Task: estimate the DFT-r2SCAN result for a free-standing 2.32 nm thick (0001) film of Ti (P63/mmc) (10 atomic layers) (remark: not checked against measurements; magnetic here, unlike the bulk, perhaps spuriously).
Answer: E − E_bulk per atom at 0 K 0.185 eV atom⁻¹ and surface excess energy based on nominal area at 0 K 1.98 J m⁻²

Q: What does BEEF-vdW on rev-vdW-DF2 geometries give for an ordered monolayer of the thiol C6HF5S (R-SH → RS* + H*, R = pentafluorophenyl, H* on a surface anion) on clean monoclinic HfO2(-111) (remark: not checked against measurements; a small difference, which magnifies errors; at one density or more, protons moved, so the layer isn't quite the equation's product)?
A: The reaction energy per additional molecule as coverage goes from 2.29 to 3.44 nm⁻² (negative if favourable) is -0.4 eV.

Q: What does HSE06 (partly with r2SCAN force constants) + T-matrix and Boltzmann transport give for Bi on Mg's site in MgO (Fm-3m) (charge +3, no free-carrier scattering, 1e20 defects/cm³) (remark: the same calculation in r2SCAN missed its lab check on dopants that give free carriers; the defect's scattering is probably a little low)?
A: The kL (T = 300 K, boundary scattering length 20 nm) is 14.7 W m⁻¹ K⁻¹, the kL (T = 300 K, boundary scattering length 100 nm) is 21.1 W m⁻¹ K⁻¹ and the kL (T = 300 K, boundary scattering length 1000 nm) is 26.4 W m⁻¹ K⁻¹.

Task: estimate the RPBE on r2SCAN geometries result for a Sc_Nb center in NbAl3 (#139) (remark: not checked against measurements).
Answer: dissolution energy of Sc with elemental bulk Sc and Nb as reference states 0.54 eV

Q: What does r2SCAN molecular dynamics give for the recoil ejection of InCl from the surface of rearranged amorphous InGaZnO4 with OH, then modified by adding 0.9 HCl per nm² (kick along the outward normal to the group InCl as a whole, which has 5 In-O bonds to the surface and whose In lies 1.94 Å below the highest atom, 1.16 nm² cell at 0 K, one trajectory after a recoil of 10.08 eV, the departing fragment being the kicked atoms with any ligands that hung on them, less any that have broken away) (remark: may be off, as the trajectory didn't conserve energy well; a learned potential made the glass)?
A: The magnetization inside the outgoing fragment's atomic spheres at 176.8 fs is 0.00 μ_B, the magnetization inside the outgoing fragment's atomic spheres at 233.8 fs is 0.00 μ_B, the magnetization inside the outgoing fragment's atomic spheres at 285.92 fs is 0.00 μ_B and the magnetization inside the outgoing fragment's atomic spheres at 342.76 fs is 0.00 μ_B.

Q: What does LAK on r2SCAN geometries give for an O atom (bonded to 2 In and 2 Zn; 3.09 Å from the defect) at an O vacancy with one H 3.7 Å away (charge -1; as H on metal; the missing O was bonded to 1 In and 2 Zn; the metals nearest to the vacant site are Zn at 1.7 Å, In at 1.8 Å, Zn at 1.8 Å, Zn at 3.0 Å and In at 3.4 Å) in amorphous indium-zinc oxide (2:1 In:Zn) (remark: such values missed their lab check; a learned potential made the glass; it may ionize in a larger cell; metals trap two of the electrons, and in HSE06 such forms are almost never as stable as charge +1)?
A: The ¹⁷O quadrupole coupling constant (C_Q) is 4.29 MHz.

Q: What does DFT-HSE06 give for the Sn_Si-Ge_Si associate in α-quartz SiO2 (net spin 1 μB at charge -1 and 0 μB at charge -2) (remark: the same atoms are lower as another defect; such barriers missed their lab check, and real ones can be far lower)?
A: The classical barrier to electron trapping by the defect in charge state -1, from configuration-coordinate curves is 0.00 eV and the Marcus activation energy for electron capture by the defect in charge state -1 is 0.00 eV.

Q: What does PBEsol on r2SCAN geometries give for solute Cr atoms in ZrB2 (#191) (rich limits set by the pure elements or spontaneous vacancies, ignoring other compounds) (remark: not checked against measurements; may not be converged with the cell's size; this route is in doubt)?
A: The Zr-rich equilibrium activation enthalpy of interstitial diffusion, with its most stable site as the zero of energy is 6.86 eV and the B-rich equilibrium activation enthalpy of interstitial diffusion, with its most stable site as the zero of energy is 10.10 eV.

Task: estimate the rev-vdW-DF2 result for H loss from cyclo[C(CH2)CHCHCHCH]* to the surface, giving cyclo[C(CH)CHCHCHCH]* + H*, on Rh(100) (remark: not checked against measurements).
Answer: ΔEr (each adsorbed species calculated separately) 0.28 eV

Task: estimate the DFT-r2SCAN result for an added oxygen atom in amorphous Ni55W45 (mean over cells, most stable site half filled in equilibrium with ideal triplet O2 gas) (remark: not checked against measurements; the glass itself settled at a site, which makes this unsure; a cell of the glass isn't fully settled; a most stable site has a host atom moved to another place, and a lower one may have been missed; a learned potential made the glass).
Answer: base-10 logarithm of the gas pressure in bar at 25 °C -70.9, base-10 logarithm of the gas pressure in bar at 100 °C -54.8 and base-10 logarithm of the gas pressure in bar at 400 °C -26.3

Q: What does rev-vdW-DF2 give for cyclo[CCHCHCHCH](ads) → CHCHCHCCH(ads) on the Al-terminated (100) surface of NiAl?
A: The breaking C–C bond length in the transition state is 2.27 Å, the ν‡ (magnitude of the imaginary frequency, fixed slab) is 488 cm^-1, the total net Bader charge of the adsorbed species in the TS geometry is -2.25 e and the ΔZPE‡ (forward) is -0.11 eV.

Q: What does optB88-vdW//rev-vdW-DF2 give for SiH3Cl on Co/Si-terminated CoSi(100) with 4.3 preadsorbed PF3 per nm² (1.17 nm² cell) (remark: the same calculation in rev-vdW-DF2 missed its lab check on clean surfaces; it may split as it lands)?
A: The binding energy to the surface (negative if bound) is -1.10 eV and the shift in adsorption energy vs. the clean surface (positive if weaker) is 0.40 eV.

Q: What does DFT-r2SCAN give for an In atom (bonded to 6 O; 4.00 Å from the defect) at interstitial H (charge -1; as H on metal; nearest metals In at 1.8 Å, In at 2.2 Å, In at 2.8 Å, In at 3.0 Å and In at 3.3 Å) in amorphous In-Zn oxide (In:Zn = 5:1) (remark: such values missed their lab check, which had only other elements; a learned potential made the glass; the structure isn't a minimum in HSE06; usually not the lowest form at this charge)?
A: The ¹¹⁵In quadrupolar coupling constant C_Q is -264 MHz and the electric field gradient asymmetry parameter is 0.67.

Q: What does DFT-r2SCAN give for an O atom (bonded to 2 Ga; 2.87 Å from the defect) at an O vacancy holding one H (charge -1; as H on metal; the missing O was bonded to 2 In, 1 Ga and 1 Zn; nearest metals Ga at 2.1 Å, In at 2.1 Å, Zn at 2.5 Å, In at 2.5 Å and In at 3.6 Å) in amorphous mixed oxide of indium, gallium and zinc in the atomic proportions 3:2:1 (remark: such values missed their lab check; a learned potential made the glass; metals trap two of the electrons, and in HSE06 such forms are almost never as stable as charge +1; includes a lasting rearrangement of the glass)?
A: The ¹⁷O quadrupole coupling constant (C_Q) is 4.70 MHz and the electric field gradient asymmetry parameter is 0.45.

Task: estimate the DFT-r2SCAN result for In on Si's site at the C core of the Frank partial of vacancy type in SiC (P63mc) (4H polytype, Burgers vector 1/4[0001], line along ⟨11-20⟩, fault plane (0001), lowest core structure found, one defect per 12.3 Å of line).
Answer: shortest interatomic distance from In in the bulk crystal (charge state -1) 2.12 Å and q_Löwdin(In), bulk, defect charge -1 0.66 e

Task: estimate the PBEsol ΔSCF on r2SCAN geometries result for the V_Ga-O_P associate in GaP (charge -2, atom: O with 3 Ga at 1.99 Å, part of the defect) (remark: such values missed their lab check; one k-point can split like atoms by about 0.3 eV).
Answer: O 1s BE shift referenced to the oxygen-on-phosphorus defect with charge +1 -0.77 eV